Calculated properties

Calculations on the gas-phase abstraction pathway from Ta(CH₃)₃Cl₂ + CH₃ to Ta(CH₂)(CH₃)₂Cl₂ + CH₄ with transition-state theory with Eckart tunneling on r2SCAN-D4//ωB97X-D3(BJ) (remark: not checked against measurements) yield a log₁₀ of the rate coefficient in cm³ molecule⁻¹ s⁻¹ at 100 °C in the high-pressure limit of -15.3, a log₁₀ of the rate coefficient in cm³ molecule⁻¹ s⁻¹ at 200 °C in the high-pressure limit of -14.8, a log₁₀ of the rate coefficient in cm³ molecule⁻¹ s⁻¹ at 300 °C in the high-pressure limit of -14.4 and a log₁₀ of the rate coefficient in cm³ molecule⁻¹ s⁻¹ at 400 °C in the high-pressure limit of -14.0.
Calculations on the reaction of HfCl₄ with PH₃ to form Hf(PH₂)Cl₃ and HCl in the gas phase with transition-state theory with Eckart tunneling on r2SCAN-D4//ωB97X-D3(BJ) (remark: the same calculation in ωB97M-V missed its lab check on rates) yield a log₁₀ of the rate coefficient in cm³ molecule⁻¹ s⁻¹ at 100 °C in the high-pressure limit of -31.6, a log₁₀ of the rate coefficient in cm³ molecule⁻¹ s⁻¹ at 200 °C in the high-pressure limit of -27.5, a log₁₀ of the rate coefficient in cm³ molecule⁻¹ s⁻¹ at 300 °C in the high-pressure limit of -24.8 and a log₁₀ of the rate coefficient in cm³ molecule⁻¹ s⁻¹ at 400 °C in the high-pressure limit of -22.9.